Simulation summary

Compound; Symmetry; Theory; Result
V₆NiPd; Pm-3, No. 200; DFT-r2SCAN; "reflectivity at 450 nm 58 %; reflectivity at 550 nm 69 %; reflectivity at 633 nm 71 %; reflectivity at 650 nm 71 %"
BaLaB₁₂; Fm-3m, No. 225; DFT-r2SCAN; "average QTAIM atomic volume of Ba 21.2 Å3; average QTAIM atomic volume of La 20.2 Å3; average QTAIM atomic volume of B 8.9 Å3"